| compound | symmetry | system | method | remark | result |
|---|---|---|---|---|---|
| reaction cyclo[CH2CHCHCHCHCH]* → C6H6* + H* on Si-terminated C54-TiSi2(111) | - | - | harmonic transition-state theory on rev-vdW-DF2 | this method missed its lab check on barriers | log10 of the forward rate constant in s⁻¹ at 200 °C 9.4; log10 of the forward rate constant in s⁻¹ at 300 °C 10.2; log10 of the forward rate constant in s⁻¹ at 400 °C 10.7; log10 of the backward rate constant in site⁻¹ s⁻¹ at 300 °C and unit coverages 3.4 |
| cubic dysprosium sesquioxide | - | carbon interstitial (C_i) | HSE06 | a lower state may be missing; the host's gap may be too narrow; this method missed its lab check; 4f levels left out | (2-/-) charge transition level above the VBM 4.60 eV; (2-/-) charge transition level below the CBM 0.88 eV |
| hafnon (hafnium(IV) silicate) | - | defect pair of a fluorine-for-oxygen substitution and a vacancy on the oxygen sublattice (F_O–V_O), most stable geometry for each charge state | r2SCAN | not checked against measurements | charge-state -1 relaxation volume, Fermi level pinned to the valence band edge -0.2 Å³; relaxation volume ΔV_rel of the -1 charge state, Fermi energy at the conduction band edge -4.1 Å³; dE_f/dε_∥ ((001) biaxial strain, tension positive, charge state -1, E_F = E_VBM) -40 meV/%; rate of change of the formation energy with uniaxial-stress tensile strain along [100], q = -1, Fermi energy at the valence band edge, lowest value over orientations -40 meV/%; maximum strain derivative of the defect formation energy over orientations, uniaxial tension along [100], charge state -1, Fermi level at the VBM 1 meV/% |
| AlN(10-10) slab with each top Al terminated by a single NH2 and each top N by a single H | - | C atom (in C9H24HfN3; bonded to 3 H and C; one of 3 alike) of the adsorbed product of the step N-H* + Hf(NEtMe)4 → N-Hf(NEtMe)3* + HNEtMe, at a coverage of 1.08/nm² | HSE06 ΔSCF on r²SCAN+rVV10 geometries | not checked against measurements; the product may have lower forms | C 1s core-level shift (CLS) relative to the C atom with 3 H and one C as nearest neighbors in the free Hf(NEtMe)4 molecule -1.53 eV |
| gaseous WF2Cl3⁻ | - | triplet, anion of: trichlorodifluorotungsten | ωB97X-D3(BJ) | - | distance from the tungsten centre to a ligand fluorine atom 1.879 Å; shortest W–Cl bond length (central atom to ligand) 2.292 Å; longest W–Cl distance from the central atom to a ligand 2.397 Å; smallest chlorine–tungsten–chlorine angle 92 degrees; widest Cl–W–Cl angle 176 degrees; smallest Cl–W–F bond angle 89 degrees |
| tantalum(III) nitride (TaN) | Fm-3m | tensile axis ∥ [110], all other σ_ij = 0 | PBEsol | not checked against measurements; in r2SCAN the structure is unstable, or nearly so, even before it's strained; earlier instabilities weren't tested | engineering strain corresponding to the ideal tensile strength 7.2 % |
| hafnium tritelluride (HfTe3) | P2_1/m | crystal structure from r2SCAN, cell edges b, a, c in order of increasing length | LAK | without dispersion, so weakly bound layers or chains may lie too far apart | resistivity-mean free path product ρλ in the constant-λ approximation (from the orientationally averaged conductivity) 33.5 ×10⁻¹⁶ Ω m² |
| β-Si3N4(0001), surface coverage 6.0 NH2 nm⁻² and 6.0 NH nm⁻² | - | reaction N-WF5* + NH3 → N-WF4(NH2)* + HF (co-reactant's ligand exchange; following N-H* + WF6 → N-WF5* + HF; the grafted W is bonded to one N of the surface; one surface proton has also moved), 1.50 nm² simulation cell | RPBE//r²SCAN+rVV10 | r2SCAN+rVV10 missed its lab check on barriers | E_a (relative to the adsorbed state) 0.92 eV; transition state energy with respect to the isolated reactants 0.99 eV; reverse activation energy from the adsorbed products 0.35 eV; overall energy barrier including desorption (largest rise from any state to a later one) 0.99 eV |
| TiN(001)/m-HfO2(010)/TiN(001) (+3.7 O/nm²) | - | O atom (bonded to 2 Ti at 1.80 to 2.65 Å and 1 Hf at 1.96 Å; bonded to the added Ti; 1.8 Å into the monoclinic HfO2(010) from the electrode's outer plane) at Ti on Hf's site (3.2 Å into the monoclinic HfO2(010) from the electrode's outer plane) in a stack | r²SCAN ΔSCF | atoms' shifts narrowly missed their lab check; one small model of the interface | change in the same atom's O 1s binding energy on introducing the defect -0.56 eV |
| tetragonal strontium titanium trioxide | - | vacancy on the titanium sublattice (V_Ti), defect charge -1, electron spin 1/2, point symmetry ~C1 | DD-PBE0 on HSE06 geometries | this charge is never the stable one; the state is in doubt; some of the distortion may be the host's own | sum of O atomic spin populations 1.00 electrons; sum of Sr atomic spin populations 0.00 electrons; sum of Ti atomic spin populations 0.00 electrons |
| amorphous In-Ga-Zn oxide (In:Ga:Zn = 3:1:1) | - | mean spectrum of 8 random O atoms, defect-free, quenched sample 2, 1 eV broadening, energy scale calibrated to ZnO's measured peak | r²SCAN with half a core hole | not checked against measurements; a learned potential made the glass | O K-edge σ_abs at peak 1 of 2 0.93 Mb; X-ray absorption cross-section σ at the 2nd of 2 O K-edge peaks 0.82 Mb |
| gas-phase reaction HF + cyclo[OSiH2OSiH2] → HOSiH2OSiH2F | - | second reactant: a molecular model of a siloxane ring of two Si; surface modeled: silica | PBE0-D3(BJ)//ωB97X-D3(BJ) | not checked against measurements | ΔH of reaction at 298 K -162.6 kJ mol⁻¹ |
| aqueous cleavage of the Si-H bond of Si(OSiH3)3-H (a cluster model of silicon's native oxide) by HF2⁻ with NH4⁺ | - | 3 extra explicit H2O, [preassociated etchant] = 1 M, associative mechanism | LC-ωPBE-D3(BJ)/SMD//B3LYP-D4 | this method missed its lab check; the change with temperature is unreliable | log10 of the pseudo-first-order Eyring rate constant per bond in s⁻¹ at 80 °C and 1 mol/L preassociated etchant -0.7 |
| otherwise hydrogen-covered silicon (001)-(2×1) surface | - | reaction Ge2H6(g) → GeH3* + GeH3* (dissociative adsorption) at the two atoms of one dimer (bare Ge and bare Ge), 2.36 nm² simulation cell | RPBE//r²SCAN+rVV10 | r2SCAN+rVV10 missed its lab check on barriers | E_a (relative to the adsorbed state) 0.86 eV; transition state energy with respect to the isolated reactants 1.00 eV; reverse reaction barrier 2.32 eV; ΔE‡_overall, largest rise from any state to a subsequent one 1.00 eV |
| H_i close to the Si(001)–Si3N4 boundary | - | 8.5 Å deep in the Si from interface 1, bonds to 2 Si at charge +1 vs. 1 Si at charge -1 | HISS | one site in one model; the same calculation in HSE06 missed its lab check | effective U for charge state 0 -0.15 eV |
| NiCl2(10-14) facet | - | reaction Ni(CNCH3)2* + 2 Cl* → Ni vacancy + NiCl2(CNCH3)2(g) at a top Ni atom (originally bonded to 5 Cl), in-plane supercell area: 1.44 nm2 | ωB97M-V//r²SCAN+rVV10 | not checked against measurements; another spin state is close in energy | energy required for desorption of the etch product 2.94 eV |
| adsorbate-free Co(0001) | - | C atom (in C4H10Al; bonded to 3 H and C; one of 2 alike) of reacted AlEt3 (split into C4H10Al (on Co) and C2H5 (on Co)), at a coverage of 1.19/nm² | RPBE ΔSCF on r²SCAN+rVV10 geometries | its lab check passed, but had no case like this; other products may be lower | C 1s core-electron binding energy (CEBE) from E_F on a scale anchored to one measured line 284.32 eV |
| isolated neutral S–Zn atom pair | - | spin-polarized (unrestricted), lowest state found | scalar-relativistic r²SCAN | - | ⟨S²⟩(R = 1.1 Å) 0.00; ⟨S²⟩(R = 1.2 Å) 0.00; ⟨S²⟩(R = 1.3 Å) 0.00; ⟨S²⟩(R = 1.4 Å) 0.00; ⟨S²⟩(R = 1.5 Å) 0.00; ⟨S²⟩(R = 1.6 Å) 0.00 |
| unsupported (100) slab of rutile SnO2 (space group P42/mnm) containing 6 cation layers | - | under +2% biaxial strain, clean surfaces | one-shot HSE06 on r²SCAN+rVV10 orbitals and geometries | not checked against measurements | specific surface energy (mean of both faces, relative to the equally strained crystal) 1.35 J/m²; energy relative to the bulk rutile (P42/mnm) phase without strain 480.7 meV per cation; energy of the equally strained crystal that it was cut from relative to the bulk rutile (P42/mnm) phase without strain 36.3 meV per cation |
| amorphous SiO2 with 4.1 OH groups/nm² | - | C atom (in a molecule with no bond to the surface; bonded to 2 H and 2 C; one of 2 alike) of intact adsorbed tricarbonyl(1,3-cyclohexadiene)ruthenium, at a coverage of 0.69/nm² | HSE06 ΔSCF on r²SCAN+rVV10 geometries | not checked against measurements; one small patch, and a learned potential made the glass; the surface is metastable, as it has a lower form | core-level C 1s binding-energy shift (relative to C bonded to 2 H and 2 C in gaseous Ru(chd)(CO)3) -0.48 eV |
| amorphous In-Ga-Zn oxide (In:Ga:Zn = 5:1:6) | - | O atom (bonded to 1 In and 3 Zn at 1.98 to 2.12 Å), defect-free, quenched sample 4 | r²SCAN with semicore states | such values missed their lab check; a learned potential made the glass | ¹⁷O NMR quadrupolar coupling parameter C_Q 2.89 MHz |
| amorphous Al2O3 with 7.2 OH per nm² | - | reaction O-H* + AsH3 → O-AsH2* + H2, 1.11 nm² cell, gas at 10 Pa | transition-state theory on optB88-vdW//r²SCAN+rVV10 | not checked against measurements; a product has no bond to the surface, and might desorb; includes a surface proton's move; one patch of a glass that a learned potential made; the slab has a lower form | log10 of the desorption rate constant of the gaseous product in s⁻¹ at 250 °C 12.9 |
| the gas-phase ion-pair formation e⁻ + Pt(CO)2(NCMe) → Pt(CO)(NCMe)⁻ + CO⁺ + e⁻ | - | NCMe: acetonitrile | ωB97M-V//ωB97X-D3(BJ) | not checked against measurements | thermochemical threshold at 0 K 14.46 eV |
| gas-phase reaction CrO2(OiPr)2 → CrO2(OiPr) + OiPr | - | - | PBE0-D3(BJ) | - | interatomic distance from chromium to the oxygen atom of the leaving ligand in the reactant 1.726 Å; total bond order to the leaving ligand (Wiberg-Mayer analysis) 0.89; relaxed force constant of the bond that breaks 429 N/m; net Bader charge on the leaving group in the reactant -0.40 e; vertical electronic dissociation energy (unrelaxed fragments) 339 kJ mol⁻¹ |
| adsorbate-free Mo(110) | - | O atom (in C10H14CuO4; bonded to C and Cu, and to Mo of the surface) of the adsorbed product of the step Cu(acac)2 → Cu(acac)* + acac*, at a coverage of 0.89/nm² | r²SCAN ΔSCF on r²SCAN+rVV10 geometries | not checked against measurements; the product may have lower forms | work-function-corrected O 1s binding energy shift vs. O with 2 bonded H neighbours in H2O vapour (Φ of the adsorbate-free surface added) -3.95 eV; initial-state O 1s binding energy shift (vs. O bound to 2 H in gaseous H2O, work function of the adsorbate-free surface added) 1.34 eV; core-hole screening part of ΔE_B(O 1s) relative to O coordinated by 2 H in H2O(g), with the adsorbate-free work function Φ added -5.29 eV |
| bare TiN(100) | - | reaction RuCp2 → C10H9Ru* + H* (by C-H scission, on the surface's metal atoms; RuCp2 = bis(cyclopentadienyl)ruthenium) at a full inhibitor layer of trimethoxy(propyl)silane (bound by Si(nPr)(OMe)3 → SiC5H13O2* + CH3O*; 1.7 per nm²), less one molecule per cell,, 1.78 nm² cell, gas at 10 Pa | transition-state theory on optB88-vdW//r²SCAN+rVV10 | not checked against measurements; assumes that the H is carried off; from a constrained structure, not a true saddle; other bonds change too; with estimated vibrations | log10 of the net turnover frequency in s⁻¹ at 150 °C, neglecting competing reactions 3.8; log10 of the net turnover frequency in s⁻¹ at 250 °C, neglecting competing reactions 3.4; log10 of the net turnover frequency in s⁻¹ at 350 °C, neglecting competing reactions 3.1 |
| zirconium(III) nitride (ZrN) | Fm-3m | free-standing (111) slab, 1.19 nm thick,, 9-layer slab, Zr-terminated on both sides | r2SCAN | this method missed its lab check on elements' work functions; magnetic here, unlike the bulk, perhaps spuriously | workfunction ϕ 4.15 eV |
| clean tungsten (110) surface | - | Mo(CO)6 adsorbed on a full inhibitor layer of acetylacetone (enol) (bound by Hacac → C5H7O2* + ½ H2; 2.7 per nm²), less one molecule per cell,, 1.48 nm² surface unit cell, gas-phase pressure of 10 Pa | transition-state theory on optB88-vdW//r²SCAN+rVV10 | not checked against measurements; the adsorbed molecule has taken so much charge that it has all but reacted; with estimated vibrations | log10(equilibrium coverage) of the molecularly adsorbed species at 250 °C, as a fraction of sites and with reactions neglected 0.0 |
| CCHCH2CO adsorbed on Ru(0001) | - | - | rev-vdW-DF2 | - | shortest C–Ru bond length between adsorbate and surface 1.97 Å; shortest O–Ru bond length between adsorbate and surface 2.08 Å; longest C-C bond length in the adsorbate 1.53 Å; length of the longest C-H bond within the adsorbed species 1.11 Å; internal C-O bond length of the adsorbate 1.30 Å |
| decomposition TiI2* → TiI* + I* over Al-terminated γ-TiAl(110) | - | - | RPBE//rev-vdW-DF2 | may include the slab's own magnetism | activation energy from the adsorbed reactant 0.86 eV |
| β-Ga2O3(100) slab in vacuum (6 cation layers, bulk space group C2/m) | - | Miller indices referred to a 12.2 × 3.0 × 5.8 Å cell, clean surface | r²SCAN+rVV10 | not checked against measurements | effective coordination number in cation layer 1 from the surface, averaged over both faces 4.5; effective coordination number in cation layer 2 from the surface, averaged over both faces 4.9; effective coordination number in cation layer 3 from the surface, averaged over both faces 4.9 |
| bond scission in COH* to give OH* and a carbon adatom on the Ru/Si-terminated (110) facet of RuSi in its CsCl-type phase | - | - | optB88-vdW//rev-vdW-DF2 | the same calculation in rev-vdW-DF2 missed its lab check; the surface itself rearranges | activation energy from the adsorbed reactant 0.91 eV |